Calculated properties

NpCs2O2F4 (space group C2/m); r2SCAN; sizes of spin moments (with spin-orbit coupling, Np): 0.75 μB; net spin moment (with spin-orbit coupling): 0.94 μB per formula unit
CrTaP (space group P4/nmm); r2SCAN; sizes of spin moments (with spin-orbit coupling, Cr): 1.52 μB
YCmV2O8 (space group I-4m2); r2SCAN; sizes of spin moments (with spin-orbit coupling, Cm): 6.22 μB; net spin moment (with spin-orbit coupling): 6.83 μB per formula unit
CsAcMnSe3 (space group Cmcm); r2SCAN+rVV10; sizes of spin moments (with spin-orbit coupling, Mn): 4.20 μB
Np2CaCl8 (space group C2/m); r2SCAN+rVV10; sizes of spin moments (with spin-orbit coupling, Np): 3.56 μB
CuCe2FrSe4 (space group Cmcm); r2SCAN+rVV10; sizes of spin moments (with spin-orbit coupling, Ce): 1.01 μB
YMgSn (space group P-62m); r2SCAN; sizes of spin moments (with spin-orbit coupling, Y): 0.28 μB; net spin moment (with spin-orbit coupling): 0.86 μB per formula unit
TiNpNa2S4 (space group P2/m); r2SCAN; sizes of spin moments (with spin-orbit coupling, Np): 3.14 μB; sizes of spin moments (with spin-orbit coupling, Ti): 1.14 μB